DyRuBeB (space group #19), neutral Dy monovacancy / r2SCAN (remark: 4f moments left out) / total magnetic moment change ΔM upon vacancy formation 0.00 μ_B
VNiPt<sub>2</sub> (space group #123), neutral Ni monovacancy / r2SCAN / total magnetic moment change ΔM upon vacancy formation 0.30 μ_B
VNiPd (space group #59), neutral Ni monovacancy / r2SCAN / total magnetic moment change ΔM upon vacancy formation 0.36 μ_B
Mg<sub>3</sub>V<sub>2</sub>O<sub>5</sub> (space group #12), neutral vanadium monovacancy / r²SCAN+U / total magnetic moment change ΔM upon vacancy formation 1.21 μ_B
CoSc<sub>2</sub>O<sub>4</sub> (space group #91), neutral O monovacancy / r²SCAN+U / total magnetic moment change ΔM upon vacancy formation 0.00 μ_B
Hg11Cd9Te4S16 (space group P-4), neutral Cd vacancy / r²SCAN+rVV10 / total magnetic moment change ΔM upon vacancy formation 0.00 μ_B
Ti<sub>4</sub>CuAu<sub>3</sub> (space group #99), neutral Cu monovacancy / PBEsol / total magnetic moment change ΔM upon vacancy formation 0.00 μ_B
Co2Si-type Pd<sub>2</sub>Sn, neutral Sn monovacancy / r2SCAN / total magnetic moment change ΔM upon vacancy formation 0.00 μ_B
CsBa<sub>6</sub>Zr<sub>7</sub>O<sub>21</sub> (space group #148), neutral O monovacancy / r2SCAN / total magnetic moment change ΔM upon vacancy formation 0.00 μ_B
BaCdS<sub>2</sub> (space group #62), neutral Cd monovacancy / r²SCAN+rVV10 / total magnetic moment change ΔM upon vacancy formation 0.00 μ_B
Ba<sub>8</sub>Lu<sub>3</sub>HfTa<sub>4</sub>O<sub>24</sub> (space group #221), neutral O monovacancy / r2SCAN / total magnetic moment change ΔM upon vacancy formation 0.99 μ_B
Mg<sub>2</sub>HfTiO<sub>6</sub> (space group #146), neutral O monovacancy / r²SCAN+U / total magnetic moment change ΔM upon vacancy formation 2 μ_B
AgCd<sub>2</sub>InS<sub>4</sub> (space group #65), neutral Ag monovacancy / r²SCAN+rVV10 / total magnetic moment change ΔM upon vacancy formation 0.00 μ_B
Zr<sub>24</sub>RuW<sub>7</sub>N<sub>48</sub> (space group #8), neutral N monovacancy / r2SCAN / total magnetic moment change ΔM upon vacancy formation -1 μ_B
NaCa<sub>4</sub>GaAs<sub>2</sub>Te<sub>3</sub> (space group #14), neutral Te monovacancy / r²SCAN+rVV10 / total magnetic moment change ΔM upon vacancy formation 0.00 μ_B
Ca<sub>14</sub>Ti<sub>13</sub>O<sub>38</sub>H<sub>3</sub>(OH) (space group #6), neutral Ti monovacancy / r²SCAN+U / total magnetic moment change ΔM upon vacancy formation 0.00 μ_B
CdAs2O6 (space group P-31m), neutral O vacancy / r2SCAN / total magnetic moment change ΔM upon vacancy formation 0.00 μ_B
CaAgN (space group #139), neutral N monovacancy / r2SCAN / total magnetic moment change ΔM upon vacancy formation 0.00 μ_B
Ca<sub>3</sub>Cd<sub>2</sub>As<sub>2</sub>Se<sub>2</sub> (space group #58), neutral Se monovacancy / r2SCAN / total magnetic moment change ΔM upon vacancy formation 0.00 μ_B
Y<sub>7</sub>Co<sub>6</sub>Al<sub>5</sub> (space group #26), neutral Y monovacancy / r2SCAN / total magnetic moment change ΔM upon vacancy formation 1.12 μ_B
Rb<sub>2</sub>CoWTe<sub>2</sub>O<sub>12</sub> (space group #12), neutral O monovacancy / r²SCAN+U / total magnetic moment change ΔM upon vacancy formation 0.00 μ_B
ScIn(BO<sub>3</sub>)<sub>2</sub> (space group #148), neutral O monovacancy / r2SCAN / total magnetic moment change ΔM upon vacancy formation 0.00 μ_B
MnTi<sub>2</sub>N<sub>3</sub> (space group #8), neutral N monovacancy / r2SCAN / total magnetic moment change ΔM upon vacancy formation 1.17 μ_B
Ag<sub>4</sub>Ru<sub>4</sub>O<sub>13</sub> (space group #216), neutral O monovacancy / r2SCAN / total magnetic moment change ΔM upon vacancy formation 2 μ_B